Crystal & Space group & Theory & Bulk modulus [GPa] \\
\hline
In2AlP2As & I-4m2, tetragonal & GFN1-xTB (tight binding) & 66 \\